We ran vdW-DF-cx on ordered Mg<sub>0.25</sub>Cd<sub>0.75</sub>Se<sub>0.25</sub>Te<sub>0.75</sub> in No. 25 and found that its calculated largest energy gap near the Fermi level is 0.929 eV and its calculated electronic gap between occupied and empty levels is 0.929 eV.
We ran PBEsol+DMFT on the (010) surface of V2Pt3Pd in Cmmm (11.4 Å film) and found that its largest screened d-shell local moment in the paramagnetic phase is 2.176 Bohr magnetons and its instantaneous d-shell moment (maximum over sites) is 2.691 Bohr magnetons.
When the MgCu<sub>2</sub>Se<sub>2</sub>(11-20) surface in No. 166 (11.7 Å thick film) is calculated with r2SCAN, the ionization potential (IP) is 4.97 eV.
When the (10-10) face of calcium-intercalated graphite (CaC<sub>6</sub>) (6.2 Å thick film) is calculated with HSEsol, the calculated energy band gap is 0.00 eV. Experiment gives bulk CaC6 (R-3m) a band gap of 0 eV (a metal, no gap).
We ran PET-OMat-S (machine-learned potential) on Sr2Pd4P3 in I-4m2 (remark: without LO-TO splitting) and found that its top zone-centre optical mode is 328 1/cm.
We ran PBEsol on the (100) surface of CoSn2 in I4/mcm (9.4 Å film) and found that its work function φ is 4.31 eV.
When Zr substituting for Ti (6-fold site) in TiO2(B) in C2/m (1 in 12) is calculated with PBEsol, the ΔE<sub>sub</sub> is -0.73 eV.
We ran SevenNet-0 (machine-learned potential) on Ge3C2 in Imm2 and found that its ΔH<sub>f</sub> is 0.47 eV atom⁻¹.
When Ti2Ni2GeSi in Pmc21 is calculated with HISS, the calculated energy band gap is 0.00 eV.
When the point defect P<sub>Si</sub> in β-WSi<sub>2</sub> (1/18 substitution) is calculated with N12, the ΔE<sub>sub</sub> is 1.00 eV.
We ran PBEsol+SOC on the RbNiBr<sub>3</sub>(10-10) surface in No. 194 (6.3 Å thick film) (remark: not the ground state) and found that its magnetization M is 0.40 μ_B/atom.
When the Y<sub>2</sub>Sc<sub>2</sub>CSb<sub>2</sub>(100) surface in No. 139 (11.1 Å thick film) is calculated with HSE06, the calculated energy band gap is 0.00 eV.